DFT results

BaTl₂Se₄ (Cccm) was studied in PET-OMat-S (machine-learned potential), where its lowest optical phonon at the zone centre (negative if imaginary) equals 25.15 cm⁻¹.
Within HSEsol, In₄P₃Sb (R3m) is found to have a lowest optical phonon at the zone centre (negative if imaginary) of 34.26 cm⁻¹.
Within PBEsol, FeRu₃Ga₁₂ (Amm2) (+2.4% biaxial strain in the (001) plane) is found to have a lowest optical phonon at the zone centre (negative if imaginary) of 60.25 cm⁻¹.
Within r2SCAN, Pt₂AgIn (P4/mmm) is found to have a lowest optical phonon at the zone centre (negative if imaginary) of 89.06 cm⁻¹.